At the HISS level, C_O defect near the interface between amorphous Al₂O₃ and the amorphous In₃GaZn₂O₈ beneath it (in the amorphous Al₂O₃, 0.3 Å away from interface 1) (remark: one site in one model; shallow levels aren't counted; includes a wider rearrangement of the stack) shows a stable charge across the gap of amorphous In3GaZn2O8 of 6 e.